First-principles data

According to rev-vdW-DF2, the band of the Si-O stretch of OH bonded to Si (mixed with the motion of the slab's own bonds; bend of OH bonded to Si; the higher in wavenumber of 2 such; 2 modes per cell) at the reacting site before the step O-MoCl4* + SiH4 → O-MoHCl3* + SiH3Cl (earlier: MoCl5 binds at O-H and loses Cl as HCl) on Q³ α-cristobalite SiO2(101) surface (4.9 SiOH nm⁻²) (1.6 nm² cell) (remark: such values missed their lab check in r2SCAN+rVV10) has an intensity-weighted centroid of the harmonic frequencies of 947 cm⁻¹. At the r2SCAN level, a substitutional aluminum impurity at the yttrium site complexed with a substitutional calcium impurity at the yttrium site in cubic Y2O3 [Ia-3] (charge -1, C1 symmetry, further mode above the host's phonon bands: the 2nd highest of 2, largest on an O with 3 Y as neighbours) shows a harmonic wavenumber of 636 cm⁻¹. At the r2SCAN+rVV10 level, a gain peak (mostly the C-C stretch of CH bonded to two C and Pt; the highest in wavenumber of 3 such) in the infrared difference spectrum (after less before, reacting groups only, field normal to the surface, 20 cm-1 line width) of the step Pt(MeCp)Me3 → Pt(MeCp)Me2* + Me* on Ru(0001) with a (2×2) O adlayer at quarter-monolayer coverage in hcp hollows (1.0 nm² cell) (remark: such values missed their lab check in r2SCAN+rVV10; the product may have lower forms) shows a harmonic wavenumber of 1505 cm⁻¹. At the r2SCAN+rVV10 level, the band of the skeletal bend at N bonded to two C and Hf (mixed with the torsion of CH3 bonded to C; skeletal bend at Hf bonded to Ge and three N; the lower in wavenumber of 2 such; one mode per cell) at the reacting site after the step Ge-H* + Hf(NEtMe)4 → Ge-Hf(NEtMe)3* + HNEtMe on (2×1)-reconstructed Ge(100) surface with each dimer atom capped by a single H (1.3 nm² cell) (remark: the product may have lower forms) shows a harmonic wavenumber of 327 cm⁻¹ and a harmonic wavenumber after deuteration (H → D) of 282 cm⁻¹. At the r2SCAN+rVV10 level, the band of the bend of OH bonded to Hf and Zr (mixed with the bend of OH bonded to Hf and two Zr; the highest in wavenumber of 3 such; one mode per cell) at the reacting site after the step O-HfCl3* + H2O → O-HfCl2(OH)* + HCl (earlier: HfCl4 binds at O-H and loses Cl as HCl) on hydroxylated monoclinic ZrO2(-111) slab carrying 4.5 bridging OH groups per square nanometer (1.3 nm² cell) (remark: such values missed their lab check in r2SCAN+rVV10; the product may have lower forms) shows a harmonic wavenumber of 871 cm⁻¹ and a harmonic wavenumber after deuteration (H → D) of 643 cm⁻¹. According to rev-vdW-DF2, the band of the Mo-O stretch of O bonded to Mo (one mode per cell) at the reacting site after the step MoO2Cl* → MoO2* + Cl* (earlier: MoO2Cl2 dissociates at its bond to Cl) on bare Ir(111) (1.0 nm² cell) (remark: such values missed their lab check in r2SCAN+rVV10; the product may have lower forms) has a harmonic wavenumber of 948 cm⁻¹. According to r2SCAN+rVV10, the band of the symmetric Si-N stretch of NH bonded to two Si (mixed with the skeletal bend at Si bonded to C, N and two O; antisymmetric Si-O stretch of O bonded to C and Si; the higher in wavenumber of 2 such; one mode per cell) at the reacting site after the step N-H* + Si(nPr)(OMe)3 → N-Si(nPr)(OMe)2* + MeOH on β-Si3N4(0001) with 6.0 NH2 and 6.0 NH per nm² (1.5 nm² cell) (remark: such values missed their lab check in r2SCAN+rVV10; the product may have lower forms) has a harmonic wavenumber of 813 cm⁻¹. At the PBEsol level, the band of the bend of OH bonded to In and Zn (the higher in wavenumber of 2 such; one mode per cell) at the reacting site before the step O-H* + O-SiH2(NHtBu)* → (O)2SiH2* + tBuNH2 (earlier: SiH2(NHtBu)2 binds at O-H and loses NHtBu as tBuNH2) on amorphous InGaZnO4 with 6.9 OH per nm² (1.2 nm² cell) (remark: such values missed their lab check in r2SCAN+rVV10; one small patch, and a learned potential made the glass) shows a harmonic wavenumber of 896 cm⁻¹.